Ti8C5 in R-3m was studied in GGA-PBE, where its lattice constant a equals 6.134 Å and its lattice constant c equals 14.87 Å. As measured, it has a = 6.115, c = 14.9 Å (trigonal ordered).

Ba2CaReS6 in I4/m was studied in GGA-PBEsol, where its lattice constant a equals 6.863 Å, its lattice constant c equals 10.18 Å, its density equals 4.804 g/cm³, its mean distance to the nearest neighbour equals 2.539 Å and its mean distance from Ba to its 8 nearest neighbours equals 3.295 Å.

Iron incorporated on the gallium sublattice in wurtzite GaAs in P63mc, no. 186 (1 out of 18) was studied in GGA-PBEsol, where its lattice constant a equals 4.000 Å, its lattice constant c equals 6.608 Å, its mean distance from the doped site to its 4 nearest neighbours equals 2.378 Å and its change in volume per atom equals -0.515 %.

fcc Ag was studied in GGA-PBE, where its lattice constant a equals 4.147 Å, its density equals 10.05 g/cm³, its mean distance to the nearest neighbour equals 2.932 Å and its mean distance from Ag to its 12 nearest neighbours equals 2.932 Å. In the lab, Ag (Fm-3m) shows a = 4.08 Å and a density of 10.49 g/cm³ (at STP).